Within r2SCAN, WIrPt [Imm2] is found to have an orbital-resolved DOS at EF for W 5d (eV⁻¹ per W atom) of 0.61, an orbital-resolved DOS at EF for Ir 5d (eV⁻¹ per Ir atom) of 0.46 and an orbital-resolved DOS at EF for Pt 5d (eV⁻¹ per Pt atom) of 0.33.
LaYSc2S4 [P2/m] was studied in r2SCAN, where its orbital-resolved DOS at EF for La 5d (eV⁻¹ per La atom) equals 0.66, its orbital-resolved DOS at EF for La 4f (eV⁻¹ per La atom) equals 0.20, its orbital-resolved DOS at EF for Y 4d (eV⁻¹ per Y atom) equals 0.73, its orbital-resolved DOS at EF for Sc 3d (eV⁻¹ per Sc atom) equals 0.91 and its orbital-resolved DOS at EF for S 3p (eV⁻¹ per S atom) equals 0.068.
Sc6Mn2Sb [Immm] was studied in r2SCAN, where its orbital-resolved DOS at EF for Sc 3d (eV⁻¹ per Sc atom) equals 0.59, its orbital-resolved DOS at EF for Mn 3d (eV⁻¹ per Mn atom) equals 0.52, its orbital-resolved DOS at EF for Sb 5s (eV⁻¹ per Sb atom) equals 0.007 and its orbital-resolved DOS at EF for Sb 5p (eV⁻¹ per Sb atom) equals 0.049.
LiPt3B [P-62m] was studied in r2SCAN, where its orbital-resolved DOS at EF for Pt 5d (eV⁻¹ per Pt atom) equals 0.39 and its orbital-resolved DOS at EF for B 2p (eV⁻¹ per B atom) equals 0.17.
MgMnPtO6 [P-31c] was studied in r2SCAN, where its orbital-resolved DOS at EF for Mn 3d (eV⁻¹ per Mn atom) equals 0.27, its orbital-resolved DOS at EF for Pt 5d (eV⁻¹ per Pt atom) equals 0.56 and its orbital-resolved DOS at EF for O 2p (eV⁻¹ per O atom) equals 0.45.
TaRh5In4 [P4/mmm] was studied in r2SCAN, where its orbital-resolved DOS at EF for Ta 5d (eV⁻¹ per Ta atom) equals 1.51, its orbital-resolved DOS at EF for Rh 4d (eV⁻¹ per Rh atom) equals 0.51, its orbital-resolved DOS at EF for In 5s (eV⁻¹ per In atom) equals 0.025 and its orbital-resolved DOS at EF for In 5p (eV⁻¹ per In atom) equals 0.15.
Ni9Al3C [P4/mmm] was studied in r2SCAN, where its orbital-resolved DOS at EF for Ni 3d (eV⁻¹ per Ni atom) equals 0.66, its orbital-resolved DOS at EF for Al 3p (eV⁻¹ per Al atom) equals 0.17 and its orbital-resolved DOS at EF for C 2p (eV⁻¹ per C atom) equals 0.47.
Within r2SCAN, Cs6Rb2Au2O [C2/m] is found to have an orbital-resolved DOS at EF for Au 5d (eV⁻¹ per Au atom) of 0.004 and an orbital-resolved DOS at EF for O 2p (eV⁻¹ per O atom) of 0.098.
Within r2SCAN, SrPt3P [Cmcm] is found to have an orbital-resolved DOS at EF for Sr 4d (eV⁻¹ per Sr atom) of 0.32, an orbital-resolved DOS at EF for Pt 5d (eV⁻¹ per Pt atom) of 0.35 and an orbital-resolved DOS at EF for P 3p (eV⁻¹ per P atom) of 0.42.
Within r2SCAN, SrRh2InSi [P4/nmm] is found to have an orbital-resolved DOS at EF for Sr 4d (eV⁻¹ per Sr atom) of 0.24, an orbital-resolved DOS at EF for Rh 4d (eV⁻¹ per Rh atom) of 0.37, an orbital-resolved DOS at EF for In 5s (eV⁻¹ per In atom) of 0.074, an orbital-resolved DOS at EF for In 5p (eV⁻¹ per In atom) of 0.43 and an orbital-resolved DOS at EF for Si 3p (eV⁻¹ per Si atom) of 0.27.
Within r2SCAN, Ta2NiRh [P4mm] is found to have an orbital-resolved DOS at EF for Ta 5d (eV⁻¹ per Ta atom) of 0.39, an orbital-resolved DOS at EF for Ni 3d (eV⁻¹ per Ni atom) of 0.29 and an orbital-resolved DOS at EF for Rh 4d (eV⁻¹ per Rh atom) of 0.44.
Within r2SCAN, Y6IrSi2 [P-62m] is found to have an orbital-resolved DOS at EF for Y 4d (eV⁻¹ per Y atom) of 0.64, an orbital-resolved DOS at EF for Ir 5d (eV⁻¹ per Ir atom) of 0.23 and an orbital-resolved DOS at EF for Si 3p (eV⁻¹ per Si atom) of 0.16.